At the LDA level, Mg<sub>3</sub>Nb<sub>2</sub> [R-3m, no. 166] shows a density of states within about 0.2 eV of the Fermi energy of 0.748 states/eV per atom.

At the LDA (VWN) level, PtIr<sub>2</sub>CuAl<sub>4</sub> [P4mm, no. 99] shows a density of states within about 0.2 eV of the Fermi energy of 0.303 states/eV per atom.

According to GFN1-xTB (tight binding), ordered ZrSe<sub>0.5</sub>S<sub>0.5</sub> [Imma, no. 74] (remark: doubtful: it relaxed to a cell whose proportions differ from the given one's by over 8%) has a density of states within about 0.2 eV of the Fermi energy of 4.448 states/eV per atom.

At the r²SCAN+SOC level, CuAl2-type Ta<sub>2</sub>Ni (-2% biaxial strain in the (100) plane) shows a density of states within about 0.2 eV of the Fermi energy of 0.837 states/eV per atom, an energy relative to the unstrained structure of 14.86 meV per atom and an average in-plane stress (tensile positive) of -7.983 GPa.

According to r2SCAN, MnFeInGa [Pmmm, no. 47] (-1% biaxial strain in the (010) plane) has a density of states within about 0.2 eV of the Fermi energy of 0.366 states/eV per atom, a mean Fermi speed of 6.485 10⁵ m/s, a spin polarization around the Fermi energy of -9.21 %, a maximum local spin moment of 3.662 μB, an energy relative to the unstrained structure of 2.130 meV per atom and an average in-plane stress (tensile positive) of -2.191 GPa.

At the MVS level, BaAuO<sub>2</sub> [P6<sub>3</sub>/mmc, no. 194] (+3.38% shear strain between [0001] and [11-20]) shows a density of states within about 0.2 eV of the Fermi energy of 1.575 states/eV per atom.

At the HSE06 level, fluorite-type LaH2 [Fm-3m] (+3% biaxial strain in the (110) plane, other dimensions held) shows a density of states within about 0.2 eV of the Fermi energy of 0.257 states/eV per atom, a mean Fermi speed of 6.360 10⁵ m/s, an energy relative to the unstrained structure of 12.93 meV per atom and an average in-plane stress (tensile positive) of 4.333 GPa.

At the HSE06 level, TaW3 [P2/m] shows a density of states within about 0.2 eV of the Fermi energy of 0.284 states/eV per atom and a mean Fermi speed of 7.880 10⁵ m/s.

At the HSE06 level, NiSi [Pmmn] shows a density of states within about 0.2 eV of the Fermi energy of 0.203 states/eV per atom and a mean Fermi speed of 7.480 10⁵ m/s.

According to SCAN, MoAl<sub>5</sub> [Amm2, no. 38] has a density of states within about 0.2 eV of the Fermi energy of 0.430 states/eV per atom.

At the vdW-DF2 level, PtNi<sub>3</sub> [R-3m, no. 166] (+1.5% shear strain between [1-100] and [0001]) shows a density of states within about 0.2 eV of the Fermi energy of 1.696 states/eV per atom, a mean Fermi speed of 2.469 10⁵ m/s, a spin polarization around the Fermi energy of -75.77 %, a maximum local spin moment of 0.706 μB, an energy relative to the unstrained structure of 0.582 meV per atom and a shear stress τ of 0.906 GPa.

At the MS0 level, MoAlO<sub>4</sub> [Cmmm, no. 65] shows a density of states within about 0.2 eV of the Fermi energy of 0.153 states/eV per atom.

According to HSE06, Hf4InPtN2 [P-6m2] has a density of states within about 0.2 eV of the Fermi energy of 0.360 states/eV per atom.

According to mBEEF, TiTa<sub>4</sub> [R-3m, no. 166] (-3.6% biaxial strain in the (0001) plane, other dimensions held) has a density of states within about 0.2 eV of the Fermi energy of 1.413 states/eV per atom, an energy relative to the unstrained structure of 65.63 meV per atom and an average in-plane stress (tensile positive) of -17.45 GPa.

At the LDA level, Cu2P [Fm-3m] shows a density of states within about 0.2 eV of the Fermi energy of 0.369 states/eV per atom, a mean Fermi speed of 8.145 10⁵ m/s, an isotropic shear modulus μ (Hill approximation) of 52.49 GPa, a Young's modulus (Voigt–Reuss–Hill average) of 141.1 GPa, an elastic stiffness constant C<sub>11</sub> of 203.7 GPa and an elastic stiffness constant C<sub>12</sub> of 124.8 GPa.

According to MS2, LuAg2 [I4/mmm] has a density of states within about 0.2 eV of the Fermi energy of 0.341 states/eV per atom and a mean Fermi speed of 6.691 10⁵ m/s.